Computed values

Crystal  Case  Functional  Remark  Result
gas-phase IrF(CO) fragmenting into Ir(CO) and atomic fluorine  -  B2GP-PLYP-D3(BJ)//ωB97X-D3(BJ)  not checked against measurements  bond dissociation energy at 0 K 4.02 eV
α-quartz SiO2  hydrogen interstitial adjacent to gallium at the silicon position (H_i–Ga_Si), total spin moment of 1 μB in the -1 charge state and 0 μB in the -2 charge state, with a metastable structure in the -1 charge state  DFT-r2SCAN  one charge is never the lowest (negative U); the pair isn't bound at some charges  mass-weighted displacement ΔQ between charge states -1 and -2 4.26 amu^½ Å; maximum ionic displacement between the -1 and -2 charge states 0.68 angstrom
amorphous Si3N4 surface with 4.3 NH2 nm⁻² and 4.3 NH nm⁻²  reaction NH2* + Hacac → acac* + NH3 (Hacac = acetylacetone (enol)), surface cell area 1.16 nm²  optB88-vdW//r²SCAN+rVV10  not checked against measurements; its edge-sharing tetrahedra may be unusually reactive; one patch of a glass that a learned potential made; the slab has a lower form  net reaction energy with reactants and products at infinite separation -0.56 eV
amorphous mixed oxide of indium, gallium and zinc in the atomic proportions 2:1:3  In atom (bonded to 6 O at 2.08 to 2.32 Å), pristine structure from quench run 2  HSE06 on r²SCAN geometries  such values missed their lab check, which had only other elements; a learned potential made the glass  ¹¹⁵In NMR quadrupolar coupling parameter C_Q 207 MHz
bare molybdenum(110)  (diisopropylamino)silane adsorbed, cell footprint 1.12 nm², gas pressure set to 10 Pa  transition-state theory on optB88-vdW//r²SCAN+rVV10  not checked against measurements  log10 of the fractional coverage of physisorbed or chemisorbed intact molecules in equilibrium with the gas at 250 °C, not counting reactions 0.0
gaseous CF3SF5⁻  doublet, anion of: trifluoromethylsulfur pentafluoride  ωB97X-D3(BJ)  -  integrated spin density on the C atom (Hirshfeld partitioning) 0.03; integrated spin density on the S atom (Hirshfeld partitioning) 0.27
amorphous mixed oxide of indium, gallium and zinc in the atomic proportions 1:2:1  In atom (bonded to 6 O; 2.95 Å from the defect) at interstitial H (charge -1; as a hydroxyl; nearest metals Zn at 2.3 Å, Ga at 2.4 Å, Zn at 2.9 Å, In at 2.9 Å and Ga at 3.0 Å)  LAK on r²SCAN geometries  such values missed their lab check, which had only other elements; a learned potential made the glass; metals trap two of the electrons, and in HSE06 such forms are almost never as stable as charge +1; includes a lasting rearrangement of the glass  ¹¹⁵In NMR quadrupolar coupling parameter C_Q -163 MHz
pristine Si(001)(2×1)  band of the antisymmetric Si-H stretch of SiH3 bonded to Si (2 modes per cell) at the reacting site after the step SiH4(g) → SiH3* + H* (at the two atoms of one dimer (bare Si and bare Si)), 2.4 nm² surface cell  DFT-PBEsol  not checked against measurements; the product may have lower forms; rough, from few k-points  IIR per cell (in-plane, x + y) 140 km/mol